Computed values

[r2SCAN meta-GGA] Co3GaAl2(100) surface (P4/mmm), top layer a half layer of GaAl2, then 3 Co: half the trace of the surface stress tensor (tensile positive) = 2.0 N/m
[r²SCAN+rVV10] Rb4Zr6CCl18(001) surface (C2/m), top layer Rb2Cl6, then 3 Zr: half the trace of the surface stress tensor (tensile positive) = 0.1 N/m
[r2SCAN meta-GGA] YNiAl4 (Cmcm), (010) surface, ending in half a plane of Al over Al: half the trace of the surface stress tensor (tensile positive) = 0.4 N/m
[r2SCAN meta-GGA] sperrylite (PtAs2), (100) surface, top layer As, then Pt: half the trace of the surface stress tensor (tensile positive) = -1.0 N/m
[r2SCAN meta-GGA] MgSc5N6(110) surface (C2/m), top layer a half layer of Sc, then N, Sc, N and Sc: half the trace of the surface stress tensor (tensile positive) = -0.5 N/m
[r²SCAN+U] KMnHP3O10(110) surface (C2/c), top layer a half layer of MnH, then K: half the trace of the surface stress tensor (tensile positive) = 0.5 N/m
[r2SCAN meta-GGA] Co2Ga2Sn(0001) surface (P-3m1), top layer Ga, then Co: half the trace of the surface stress tensor (tensile positive) = 1.5 N/m
[r2SCAN meta-GGA] Ti3P-type Ta3Ge(001) surface, top layer Ge (out of TaGe), then Ta (out of TaGe) and Ta: half the trace of the surface stress tensor (tensile positive) = 2.1 N/m
[r2SCAN meta-GGA] TmCd2(0001) surface (P6/mmm), top layer a half layer of Tm, then 2 Cd: half the trace of the surface stress tensor (tensile positive) = 0.0 N/m
[r2SCAN meta-GGA] ScNb2O6(11-1) surface (P21/c), top layer 3 O, then Sc2Nb4O6: half the trace of the surface stress tensor (tensile positive) = 2.7 N/m
[r2SCAN meta-GGA] Cd2GeAs4(101) surface (Pnma), top layer 2 Cd, then As: half the trace of the surface stress tensor (tensile positive) = 0.4 N/m
[r²SCAN+rVV10] MgHg2Te3 (Cmc21), (100) surface, ending in HgTe over MgTe: half the trace of the surface stress tensor (tensile positive) = 0.2 N/m